First-principles data

Q: What does HSE06 give for cubic IrPtGe (space group F-43m, cubic)?
A: The average DOS within approximately ±0.2 eV of the Fermi level is 0.257 states/eV per atom, the average v_F is 11.86 10⁵ m/s, the Hill-averaged shear modulus G_H is 84.81 GPa, the polycrystalline Young's modulus (Hill) is 227.2 GPa, the elastic stiffness constant C11 is 402.3 GPa and the elastic stiffness constant C12 is 152.6 GPa.

Task: estimate the LDA result for trigonal Al4N3P (space group P3m1, trigonal) (at 3 GPa).
Answer: average DOS within approximately ±0.2 eV of the Fermi level 0.055 states/eV per atom

Task: estimate the r2SCAN+D3(BJ)-ATM result for beta-TiCu3 (-2% uniaxial strain along [010]).
Answer: average DOS within approximately ±0.2 eV of the Fermi level 0.618 states/eV per atom, strain energy E_s 2.313 meV per atom and tension-positive uniaxial stress -3.109 GPa

Task: estimate the LDA result for orthorhombic Mg3Au2Cu (space group Cmmm, orthorhombic).
Answer: average DOS within approximately ±0.2 eV of the Fermi level 0.284 states/eV per atom

Q: What does LDA give for SrAuBi (space group P-6m2)?
A: The average DOS within approximately ±0.2 eV of the Fermi level is 0.296 states/eV per atom and the average v_F is 3.910 10⁵ m/s.

Task: estimate the HSE06 result for tetragonal IrPt2Zn (space group P4/mmm, tetragonal).
Answer: average DOS within approximately ±0.2 eV of the Fermi level 0.500 states/eV per atom, average v_F 6.362 10⁵ m/s, Hill-averaged shear modulus G_H 103.2 GPa, polycrystalline Young's modulus (Hill) 273.1 GPa, elastic stiffness constant C11 335.5 GPa and elastic stiffness constant C12 234.7 GPa

Task: estimate the vdW-DF2 result for orthorhombic Mo2CSi (space group Imm2, orthorhombic) (remark: doubtful: the cells may differ in a second way, such as a distortion that only some of them made, so their differences needn't come from the stated change).
Answer: average DOS within approximately ±0.2 eV of the Fermi level 0.629 states/eV per atom and average v_F 3.572 10⁵ m/s

Q: What does r2SCAN give for orthorhombic Mo2SnP (space group Pmn21, orthorhombic) (on the lattice of Mo2AsP)?
A: The average DOS within approximately ±0.2 eV of the Fermi level is 0.522 states/eV per atom.

Task: estimate the HSE06 result for trigonal Mg2B (space group P-3m1, trigonal).
Answer: average DOS within approximately ±0.2 eV of the Fermi level 0.189 states/eV per atom, Hill-averaged shear modulus G_H 46.37 GPa, polycrystalline Young's modulus (Hill) 113.7 GPa, elastic stiffness constant C11 186.7 GPa, elastic stiffness constant C12 41.81 GPa and elastic stiffness constant C13 16.47 GPa

Task: estimate the HISS result for hexagonal V4InGeN2 (space group P-6m2, hexagonal).
Answer: average DOS within approximately ±0.2 eV of the Fermi level 0.421 states/eV per atom

Q: What does r2SCAN give for orthorhombic Sn2Ge3C (space group Imm2, orthorhombic)?
A: The average DOS within approximately ±0.2 eV of the Fermi level is 0.100 states/eV per atom, the Hill-averaged shear modulus G_H is 44.99 GPa, the polycrystalline Young's modulus (Hill) is 111.4 GPa, the Poisson's ratio ν_H in the Hill approximation is 0.238, the aggregate compressional wave velocity V_P is 4.735 km/s and the transverse elastic wave velocity in the polycrystal is 2.776 km/s.

Q: What does optB86b-vdW give for rhombohedral Ge2InSbSe5 (space group R3m, rhombohedral) (on the lattice of Ge2BiSbSe5)?
A: The average DOS within approximately ±0.2 eV of the Fermi level is 0.149 states/eV per atom.